First-principles data

ordered Hg0.8Zn0.2Te (11-20) surface (R3m), 6.8 Å thick film by r²SCAN -> surface formation energy 0.18 J/m²
ordered CuIn0.5Ga0.5O2 (10-10) surface (P-3m1), 10.9 Å thick film by revPBE+D3(BJ) (remark: doubtful: it includes the strain energy of another functional's geometry) -> surface formation energy 1.09 J/m²
ordered Cd0.5Zn0.5Se (11-20) surface (R3m), 4.1 Å thick film by GGA-PBE (remark: doubtful: it includes the strain energy of another functional's geometry) -> surface formation energy 0.20 J/m²
TaTiSi2 (Pmc21), (010) surface, 5.0 Å film by GGA-PBEsol -> surface formation energy 2.76 J/m²
beta-elemental tin (001) surface (I4_1/amd), 6.3 Å thick film by r²SCAN -> surface formation energy 0.36 J/m² [measured: Sn (I41/amd): mean surface energy = 0.685 J/m² (at the melting point)]
CrB-type SrSi (Cmcm), (001) surface, 6.1 Å film by GGA-PBEsol (remark: doubtful: it includes the strain energy of another functional's geometry) -> surface formation energy 0.90 J/m²
Ba3Ge2 (P43212), (100) surface, 9.4 Å film by GGA-PBE (remark: doubtful: it includes the strain energy of another functional's geometry) -> surface formation energy 0.49 J/m²
TiNbSi4 (110) surface (F222), 6.3 Å thick film by r²SCAN+rVV10 (remark: doubtful: it includes the strain energy of another functional's geometry) -> surface formation energy 2.70 J/m²
BaCa2As2 (Cmc21), (100) surface, 4.6 Å film by GGA-PBEsol -> surface formation energy 0.63 J/m²
AuCd3 (111) surface (Pm-3m), 4.9 Å thick film by GGA-PBEsol -> surface formation energy 0.58 J/m²
molybdenum monophosphide (MoP) (P6_3/mmc), (10-10) slab, 11.1 Å thick film by revPBE (remark: doubtful: it includes the strain energy of another functional's geometry) -> surface formation energy 1.30 J/m²
ordered Zr0.5Ti0.5S2 (010) surface (P2_1/m), 5.6 Å thick film by GGA-PBE -> surface formation energy 0.64 J/m²
L10 titanium monoaluminide (110) surface, 8.0 Å thick film by GGA-PBE -> surface formation energy 1.66 J/m²
NiAl5 (P2/m), (001) surface, 19.4 Å film by r²SCAN (remark: doubtful: the cells may differ in a second way, such as a distortion that only some of them made, so their differences needn't come from the stated change) -> surface formation energy 0.88 J/m²
CoAg (11-20) surface (R-3m), 4.1 Å thick film by WC (remark: doubtful: it includes the strain energy of another functional's geometry) -> surface formation energy 1.75 J/m²
chalcopyrite AISe (110) surface, 6.4 Å thick film by PET-OMat-S (machine-learned potential) -> surface formation energy 0.26 J/m²
NbNi2In (P4/mmm), (110) surface, 8.9 Å film by PET-OMat-S (machine-learned potential) -> surface formation energy 1.29 J/m²
In2GaAs3 (Imm2), (100) surface, 4.2 Å film by SevenNet-l3i5 (machine-learned potential) -> surface formation energy 0.39 J/m²
TiSnS4 (110) surface (Imma), 5.0 Å thick film by PET-OMAD-S (machine-learned potential) -> surface formation energy 0.35 J/m²
ZrO2 (P42/nmc), (100) surface, 7.2 Å film by GGA-PBE (remark: doubtful: it includes the strain energy of another functional's geometry) -> surface formation energy 0.98 J/m² [measured: ZrO2 (tetragonal, P42/nmc): mean surface energy = 0.9 J/m² (powder, nanostructure, surface enthalpy, nanocrystalline, area from XRD crystallite size, oxide melt solution calorimetry)]
Cu2TlS2 (101) surface (I4/mmm), 3.6 Å thick film by PET-OMat-S (machine-learned potential) -> surface formation energy 0.28 J/m²
Co3PdGe4 (C2/m), (100) surface, 17.3 Å film by MACE-MPA-0 (machine-learned potential) -> surface formation energy 1.80 J/m²
InVO3 (Pnma), (001) surface, 10.4 Å film by GGA-PBEsol -> surface formation energy 0.91 J/m²
Zr3MoN4 (P-6m2), (11-20) surface, 6.2 Å film by GGA-PBE -> surface formation energy 1.80 J/m²
TiSiO4 (Cmmm), (010) surface, 15.9 Å film by SCAN (remark: doubtful: it includes the strain energy of another functional's geometry) -> surface formation energy 1.32 J/m²
caesium hexafluorogermanate (Cs2GeF6) (Fm-3m), (110) slab, 6.5 Å thick film by MS2 (remark: doubtful: it includes the strain energy of another functional's geometry) -> surface formation energy 0.14 J/m²
ZnS (P42/mnm), (001) surface, 15.2 Å film by GGA-PBEsol -> surface formation energy 0.55 J/m²
Li2HfO3 (C2/c), (010) surface, 4.5 Å film by rSCAN (remark: doubtful: it includes the strain energy of another functional's geometry) -> surface formation energy 3.12 J/m²
PtCu3 (010) surface (C2/m), 5.4 Å thick film by GGA-PBEsol -> surface formation energy 2.05 J/m²
Ga2NAs (11-20) surface (P3m1), 7.2 Å thick film by MACE-MPA-0 (machine-learned potential) -> surface formation energy 0.18 J/m²
alpha-titanium (11-20) surface (P6_3/mmc), 5.9 Å thick film by GGA-PBE -> surface formation energy 1.90 J/m² [measured: Ti (P63/mmc): mean surface energy = 1.7 J/m²]
ordered In0.2Al0.8P0.6As0.4 (11-20) surface (R3m), 4.0 Å thick film by GGA-PBE -> surface formation energy 0.57 J/m²